DFT results

We ran r2SCAN+D3(BJ) on V_Se[0] (next to 1 Nb and 2 Ta) in TaNb₂WSe₈ [Pmm2] (24-atom supercell) and found that its density of states within about 0.4 eV of the Fermi level is 0.410 states/eV per atom. We ran PET-OMat-S (machine-learned potential) on a (112̄0)-oriented surface of CaRhSb₂ [R3m] (thickness t = 8.5 Å) and found that its surface energy is 0.62 J/m². We ran PBEsol on Rh2PdSi2 [P4/mbm] and found that its lattice constant a is 6.898 Å and its lattice constant c is 2.777 Å. When V_S[0] in PdPt₃S₄ [P4₂/m] (32-atom cell, μi = μi(pure element)) is calculated with MACE-MPA-0 (machine-learned potential), the defect formation energy is 2.93 eV. When As_Si in TiIrCoSi [F4̄3m] (1 out of 8) is calculated with MACE-MPA-0+D3(BJ) (machine-learned potential) (remark: not the ground state), the substitution energy is 1.35 eV. We ran r²SCAN on V_O[0] (site 1 of 4) in CaPbTi₂O₆ [Amm2] (30-atom cell, μi = μi(pure element)) and found that its defect formation energy is 6.04 eV. When Sr2Pt4AlGe3 [P-4m2] is calculated with r²SCAN, the density of states within about 0.4 eV of the Fermi level is 0.501 states/eV per atom. We ran HSE06 on Au5Zn2Ga2 [C2/m] (remark: doubtful: it includes the strain energy of another functional's geometry) and found that its energy of formation is -0.15 eV per atom. When a (010)-oriented surface of K₂MgH₃F [Immm] (thickness t = 10.1 Å) is calculated with r2SCAN+D4, the ionization potential is 3.73 eV. When CoCuAl₂ [Fm3̄m] is calculated with r²SCAN, the density of states within about 0.2 eV of the Fermi level is 0.517 states/eV per atom and the mean Fermi velocity is 5.471 10⁵ m/s. When Be₈Se₅O₃ [Cm] is calculated with PBEsol+D3(BJ), the volume is 12.4 Å³ per atom. When Co₃CuAl₄ [P2/m] is calculated with r²SCAN, the lattice constant a is 4.064 Å, the lattice constant b is 2.802 Å, the lattice constant c is 8.417 Å, the density is 6.093 g/cm³, the mean distance to the nearest neighbour is 2.440 Å and the β of the conventional cell is 97.94 °.